ZnAl2O4 spinel (space group Fd-3m) by DFT (r2SCAN) -> electronic permittivity by r2SCAN 3.22
TlScSe2 (space group R-3m) by DFT (r2SCAN) -> electronic permittivity by r2SCAN 9.28
α-NbO(PO<sub>4</sub>) by DFT (r2SCAN) -> electronic permittivity by r2SCAN 3.81
ThZnAsN (space group R-3m) by DFT (r2SCAN) -> electronic permittivity by r2SCAN 10.54
MgSnI<sub>4</sub> (magnesium tin iodide) (space group C2/m) by DFT (r2SCAN) -> electronic permittivity by r2SCAN 5.26
RbVO2(IO3)2 (space group P-1) by DFT (r2SCAN) -> electronic permittivity by r2SCAN 3.51
Na<sub>3</sub>Sc<sub>2</sub>O<sub>4</sub>F (space group R-3m) by DFT (r2SCAN) -> electronic permittivity by r2SCAN 3.18
ZnSiO<sub>3</sub> ilmenite by DFT (r2SCAN) -> electronic permittivity by r2SCAN 3.54